DFT results

We ran ωB97M-V//ωB97X-D3(BJ) on the gas-phase dissociative electron attachment e⁻ + GeMe3Br → GeMe3 + Br⁻ (remark: not checked against measurements) and found that its 0 K thermochemical limit for the reaction is 0.59 eV.
When the gas-phase ion-pair formation e⁻ + InMeF → InMe⁺ + F⁻ + e⁻ is calculated with CCSD(T)//ωB97X-D3(BJ) (remark: not checked against measurements), the 0 K thermochemical limit for the reaction is 7.69 eV.
When the gas-phase ion-pair formation e⁻ + RhOCl → RhO⁺ + Cl⁻ + e⁻ is calculated with PBE0-D3(BJ)//ωB97X-D3(BJ) (remark: not checked against measurements), the 0 K thermochemical limit for the reaction is 8.49 eV.
When the gas-phase ion-pair formation e⁻ + AsH(tBu) → As(tBu)⁺ (rearranged) + H⁻ + e⁻ is calculated with B2GP-PLYP-D3(BJ)//ωB97X-D3(BJ) (remark: not checked against measurements), the 0 K thermochemical limit for the reaction is 10.15 eV.
When the gas-phase ion-pair formation e⁻ + TiCpBr → TiCp⁺ + Br⁻ + e⁻ is calculated with PBE0-D3(BJ)//ωB97X-D3(BJ) (remark: not checked against measurements), the 0 K thermochemical limit for the reaction is 7.08 eV.
We ran CCSD(T)//ωB97X-D3(BJ) on the gas-phase electron-impact dissociative ionization e + AlH₃(OH₂) → AlH₂(OH₂)⁺ + H + 2e (remark: not checked against measurements) and found that its 0 K thermochemical limit for the reaction is 9.31 eV.
When dissociative electron attachment to gas-phase Sb(OH)₂ producing Sb(OH)⁻ and OH is calculated with B2GP-PLYP-D3(BJ)//ωB97X-D3(BJ) (remark: not checked against measurements), the 0 K thermochemical limit for the reaction is 2.37 eV.
We ran CCSD(T)//ωB97X-D3(BJ) on the gas-phase electron-impact dissociative ionization e + AlH(OSiH₃) → Al(OSiH₃)⁺ + H + 2e (remark: not checked against measurements) and found that its 0 K thermochemical limit for the reaction is 10.33 eV.
When the gas-phase dissociative electron attachment e⁻ + Ge(NH2)3 → Ge(NH2)2 + NH2⁻ is calculated with CCSD(T)//ωB97X-D3(BJ) (remark: not checked against measurements), the 0 K thermochemical limit for the reaction is 0.72 eV.
When the gas-phase ion-pair formation e⁻ + Se(NMe2)(OH) → Se(OH)⁻ + NMe2⁺ + e⁻ is calculated with B2GP-PLYP-D3(BJ)//ωB97X-D3(BJ) (remark: not checked against measurements; a ground state's spin is unsure; the ion is taken intact, though it has a lower isomer), the 0 K thermochemical limit for the reaction is 9.36 eV.
We ran CCSD(T)//ωB97X-D3(BJ) on the gas-phase ion-pair formation e⁻ + In(O)Me → InO⁻ + CH3⁺ + e⁻ (remark: not checked against measurements) and found that its 0 K thermochemical limit for the reaction is 9.75 eV.
We ran ωB97M-V//ωB97X-D3(BJ) on the gas-phase dissociative electron attachment e⁻ + CH2=NH → CH2 + NH⁻ (parent molecule: methanimine) (remark: not checked against measurements) and found that its 0 K thermochemical limit for the reaction is 6.43 eV.